rev-vdW-DF2 predicts that SiHCl3 on EtCp-covered Ni/Si-terminated NiSi(111) (1.9 EtCp per nm²) (A = 1.54 nm²) has a max. Cl-Si bond length (adsorbate) of 2.06 Å and a d_Si–H of the adsorbed species of 1.48 Å.

rev-vdW-DF2 gives SiHCl3* on NbSi2(10-12) (Si-terminated) with 9.1 Cl per nm² pre-adsorbed (A = 1.53 nm²) (remark: the surface itself rearranges; the layer rearranges into a lower form than its reference; an adsorbed state may be short-lived; the layer has a lower arrangement that the search missed; the search may have missed a lower arrangement of the layer; may include a further rebuilding of the surface) a max. Cl-Si bond length (adsorbate) of 2.05 Å and a d_Si–H of the adsorbed species of 1.47 Å.

rev-vdW-DF2 gives SiCl4 adsorbed on Si-terminated tetragonal MoSi2(112) precovered with 1.8 C6H6 per nm² (1.65 nm² cell) a max. Cl-Si bond length (adsorbate) of 2.04 Å.

rev-vdW-DF2 predicts that SiCl4 adsorbed on Si-terminated PtSi(011) (axes b < a < c) precovered with 3.8 PF3 per nm² (1.58 nm² cell) (remark: the layer has a lower arrangement that the search missed) has a max. Cl-Si bond length (adsorbate) of 2.04 Å.